| formula | space group | system | theory | remark | result | experiment |
|---|---|---|---|---|---|---|
| aqueous-phase Si–H bond breaking induced by HF2⁻ in the Si(GeH3)2F–H cluster representing SiGe | - | extra explicit waters: 3, etchant: 1 M, mechanism: associative | ωB97M-V/C-PCM//B3LYP-D4 | this method missed its lab check; no saddle was found, so a constrained structure stands in for it | activation free energy ΔG‡ from the isolated reactants to TS1 at 25 °C (H transfer with formation of the Si-F bond) 33.9 kJ mol⁻¹ | - |
| an adlayer of atomic N on Ru(0001) | - | 1.02 nm² cell | rev-vdW-DF2 | - | work function of the adsorbate-covered surface at 7.9 per nm² 6.14 eV; layer-averaged Bader charge of the adsorbates at a surface density of 7.9 nm⁻² -0.76 e; work function of the adsorbate-covered surface at 9.8 per nm² 6.36 eV; layer-averaged Bader charge of the adsorbates at a surface density of 9.8 nm⁻² -0.73 e; work function of the adsorbate-covered surface at 11.8 per nm² 6.62 eV; layer-averaged Bader charge of the adsorbates at a surface density of 11.8 nm⁻² -0.69 e | - |
| Ni2Si (101) | Pnma | outer planes as cut: Ni/Si/Si/Ni at depths of 0.0/0.3/1.1/1.3 Å, axes: 5.0 × 3.7 × 7.0 Å | optB88-vdW//rev-vdW-DF2 | not checked against measurements | workfunction 4.67 eV | Ni2Si (Pnma): work function = 4.94 eV |
| oxygen vacancy in 2:3:1 amorphous In-Ga-Zn oxide (In:Ga:Zn cation ratio) | - | S2 (174-atom structural model) | HSE06 (relaxed in HSE06) + transition-state theory with r2SCAN prefactors | a learned potential made the glass; not checked against measurements; corrected for the glass's own relaxation | log₁₀(D / cm² s⁻¹) in charge state +2 at 100 °C -26.5; log₁₀(D / cm² s⁻¹) in charge state +2 at 200 °C -21.1; log₁₀(D / cm² s⁻¹) in charge state +2 at 300 °C -17.6; log₁₀(D / cm² s⁻¹) in charge state +2 at 400 °C -15.2 | - |
| the reaction Mo(CH3)Cl4* + H* → MoCl4* + CH4* on Mo(321) | - | - | RPBE//rev-vdW-DF2 | this method puts whole depositions too far uphill | ΔE_rxn (species adsorbed separately) -0.16 eV | - |
| amorphous HfO2 surface bearing 6.7 OH groups per nm² | - | reaction O-H* + MoO2Cl2 → O-MoO2Cl* + HCl at a full inhibitor layer of trimethoxy(propyl)silane (bound by Si(nPr)(OMe)3 + H* → SiC5H13O2* + CH4O; 2.5 per nm²), slab cell with a surface area of 1.19 nm² | HSE06-D3(BJ)//r2SCAN+rVV10 | not checked against measurements; from a constrained structure, not a true saddle; one patch of a glass that a learned potential made | transition-state energy relative to the separated reactants 0.62 eV; ΔE‡ (from the adsorbed state) 1.12 eV; ΔETS = ETS(with inhibitor) − ETS(without inhibitor), best site on each surface 1.78 eV | - |
| gaseous CuBr2⁺ | - | triplet, cation of: copper dibromide | ωB97X-D3(BJ) | a ground state's spin is unsure | Hirshfeld charge q(Cu) 0.48 e; Hirshfeld (stockholder) charge of each Br atom 0.26 e; Hirshfeld spin density on Cu 0.27; Hirshfeld spin population per Br atom 0.86 | - |
| B + C system (two neutral atoms in free space) | - | lowest electronic state found, unrestricted calculation | scalar-relativistic r2SCAN | - | ⟨S²⟩(R = 1.2 Å) 3.76 | - |
| amorphous InGaZnO4 | - | O atom (bonded to 2 In and 2 Zn; 2.73 Å from the defect) at interstitial H (charge -1; as H on metal; nearest metals Zn at 1.7 Å, Zn at 1.7 Å, Ga at 2.2 Å, In at 2.8 Å and In at 3.0 Å) | r2SCAN meta-GGA | such values missed their lab check; a learned potential made the glass; usually not the lowest form at this charge; the sign means little, as η is near 1 | ¹⁷O quadrupole coupling constant (C_Q) 2.64 MHz; EFG asymmetry parameter η 0.95 | - |
| amorphous SiO2 surface bearing 4.1 OH groups per nm² | - | reaction O-H* + MoO2Cl2 → O-MoO2Cl* + HCl at a full inhibitor layer of butyltrihydroxysilane (bound by Si(nBu)(OH)3 + H* → SiC4H11O2* + H2O; 2.8 per nm²), 1.45 nm² supercell, gas pressure 10 Pa | transition-state theory on r2SCAN+rVV10 | not checked against measurements; an unconfirmed saddle; one patch of a glass that a learned potential made; the slab has a lower form; with estimated vibrations | log10 of the prefactor of the reaction from the adsorbed state in s⁻¹ at 400 °C 13.2; log k (base 10, k in s⁻¹) for the surface reaction from the adsorbed state at 400 °C 3.4 | - |
| clean Si(100)-p(2×2) with buckled dimers | - | Al atom (bonded to 3 C, and to Si of the surface) of intact adsorbed AlEt3, coverage 0.85 × 10¹⁴ cm⁻² | r2SCAN+rVV10 | at best metastable, as a reacted form is lower | minimum bond distance r_min(Al–C) 1.99 angstrom; longest Al–C bond 2.03 angstrom; adsorbate–surface Al–Si bond length 2.56 angstrom; height h above the top non-H atom of the adsorbate-free slab 2.3 angstrom | - |
| gas-phase dissociation GaH2(NHtBu)⁻ → GaH2 + NHtBu⁻ | - | - | ωB97M-V//ωB97X-D3(BJ) | not checked against measurements; the ion is at best metastable | dissociation energy at 0 K 2.87 eV | - |